Q: What does HSEsol give for ZnMg3O4 (space group C2/m, no. 12) ((100) in-plane biaxial strain of -1.5%)?
A: The theoretical energy gap is 5.21 eV.

Q: What does r²SCAN+SOC give for AgV5 (space group P2/m, no. 10)?
A: The theoretical energy gap is 0.00 eV.

Task: estimate the vdW-DF result for Hf3TiO8 (space group C2/m) (-1.6% biaxial strain in the (001) plane).
Answer: theoretical energy gap 2.45 eV

Q: What does HISS give for AlGa3InN5 (space group R3m, no. 160) ((0001) in-plane biaxial strain of +1.6%)?
A: The theoretical energy gap is 2.85 eV.

Task: estimate the GGA-PBEsol result for BaSr3SSe3 (space group Pmmm).
Answer: theoretical energy gap 1.97 eV

Task: estimate the HSE result for Ag2CuIr3Sc6 (space group Immm, no. 71).
Answer: theoretical energy gap 0.00 eV

Task: estimate the HSE result for InRhIrTi (space group I-4m2, no. 119).
Answer: theoretical energy gap 0.00 eV

Task: estimate the v2-sregTM result for Al4Ga3Zn (space group Imm2, no. 44).
Answer: theoretical energy gap 0.00 eV

Task: estimate the RS-DDH result for GaAl3S4Se2 (space group Cm, no. 8).
Answer: theoretical energy gap 4.12 eV

Q: What does HSE give for Re3Si (space group Pm-3n, no. 223)?
A: The theoretical energy gap is 0.00 eV.

Q: What does HSE give for Nb2Cu4TlKS8 (space group Pm, no. 6) ((100) in-plane biaxial strain of -1%)?
A: The theoretical energy gap is 2.47 eV.

Q: What does PBEsol+D3 give for Mg2OS (space group Pmmn) (at 2 GPa)?
A: The theoretical energy gap is 3.21 eV.

Q: What does GGA-PBEsol give for Ru5Ti (space group Cmmm, no. 65)?
A: The theoretical energy gap is 0.00 eV.

Task: estimate the SCAN result for fluorite-type Sn2Pt (space group Fm-3m, no. 225).
Answer: theoretical energy gap 0.00 eV

Task: estimate the HSE result for AlScN2 (space group R-3m, no. 166) (P = 8 GPa).
Answer: theoretical energy gap 1.79 eV

Task: estimate the WC result for Pd2La2O5 (space group P4_2/m, no. 84) (applied [001]–[110] shear of +4.5%).
Answer: theoretical energy gap 1.08 eV